First-principles data

1. tetragonal Pd7Ni2Sb (100) (P4/nmm, no. 129): r2SCAN work function 4.78 eV
2. orthorhombic Ag3As2 (Pbcm, no. 57): r2SCAN+rVV10 energy of formation 0.02 eV/atom
3. V2FeAl (F-43m): r2SCAN calculated band gap 0.00 eV
4. tetragonal AlPtMn2 (P4/mmm, no. 123): r2SCAN volume 14.4 Å³/atom
5. monoclinic CuAsF5 (P2_1, no. 4): r2SCAN+rVV10 largest atomic moment 0.74 μB, magnetisation 0.00 T, lead of parallel spins over the best other order -26 meV per magnetic atom
6. monoclinic OsMg2TlO6 (C2, no. 5): HSE06 largest atomic moment 1.35 μB, magnetisation 0.00 T, lead of parallel spins over the best other order -56 meV per magnetic atom
7. orthorhombic Ni2Fe (Cmmm, no. 65): r2SCAN bulk modulus 200 GPa
8. monoclinic Ti2PtO6 (P2/m, no. 10): r2SCAN energy of formation -2.41 eV/atom
9. monoclinic ReK2Cl2F4 (P2_1/m, no. 11): r2SCAN (remark: the magnetic order is undecided) largest atomic moment 1.42 μB, magnetisation 0.00 T, lead of parallel spins over the best other order 0.0 meV per magnetic atom
10. trigonal CoMgC (P3m1, no. 156): r2SCAN energy of formation 0.06 eV/atom
11. orthorhombic VAl2BeO6 (Pnma, no. 62): r2SCAN+U density 4.03 g/cm³, energy above competing phases 13 meV/atom
12. monoclinic MoFeY2O6 (P2_1/c, no. 14): r2SCAN+U energy of formation -2.92 eV/atom
13. rhombohedral Ta3O (0001) (R-3c, no. 167): r2SCAN work function 4.66 eV
14. orthorhombic SnZr2MgO6 (Pmc2_1, no. 26): r2SCAN+rVV10 density 5.53 g/cm³, energy above competing phases 198 meV/atom, cohesive energy 6.42 eV/atom
15. cubic InMo2Ti (Fm-3m, no. 225): r2SCAN volume 17.1 Å³/atom
16. PaPt3 (Pm-3m): r2SCAN energy of formation -0.92 eV/atom
17. tetragonal CdYAsO (P4/nmm, no. 129): HSE06 calculated band gap 1.49 eV
18. tetragonal Zn2AuRh3Y2 (111) (P4/mmm, no. 123): r2SCAN+rVV10 surface energy 1.46 J/m2
19. VO(OH) (Pmn21): r2SCAN density 4.25 g/cm³, energy above competing phases -5 meV/atom, states at Fermi level 0.33 per eV per atom; vs measured: VO(OH) (montroseite, Pnma): density = 4 g/cm³
20. rhombohedral TaSb7Se13 (R3m, no. 160): r2SCAN+rVV10 volume 32.2 Å³/atom
21. orthorhombic Mn2Li2GeO5 (Cmc2_1, no. 36): r2SCAN+U energy of formation -2.06 eV/atom
22. tetragonal CaLiAs (001) (P4/nmm, no. 129): r2SCAN surface energy 0.62 J/m2
23. TaW2N5 (P3m1): r2SCAN net moment 0.00 μB/atom
24. triclinic Ti8Fe2O19 (P-1, no. 2): r2SCAN+U density 4.37 g/cm³, energy above competing phases 21 meV/atom
25. trigonal Al3C2 (P-3m1, no. 164): r2SCAN density 2.88 g/cm³, energy above competing phases 38 meV/atom, cohesive energy 5.37 eV/atom, states at Fermi level 0.03 per eV per atom
26. FeGaB (R-3m): r2SCAN largest atomic moment 1.77 μB, magnetisation 0.00 T, size of the spin polarisation at Fermi level 0.00 %, lead of parallel spins over the best other order -148 meV per magnetic atom
27. monoclinic Bi2In (C2/m, no. 12): r2SCAN+rVV10 shear modulus 10 GPa, Young's modulus 27 GPa
28. ReN2 (P4/mbm): r2SCAN bulk modulus 415 GPa
29. triclinic MoMg2Se3 (P-1, no. 2): r2SCAN+rVV10 volume 20.8 Å³/atom
30. orthorhombic AlCo2U2 (Immm, no. 71): r2SCAN volume 16.9 Å³/atom
31. monoclinic HfFeMnCaO6 (P2_1, no. 4): r2SCAN (remark: not an altermagnet) spin polarisation of a current along its best direction 0.00 %, largest altermagnetic splitting 0.00 eV, mean altermagnetic splitting 0.000 eV
32. triclinic IrPbO4 (P1, no. 1): r2SCAN (remark: the magnetic order is undecided) largest atomic moment 0.62 μB, magnetisation 0.22 T, size of the spin polarisation at Fermi level 33 %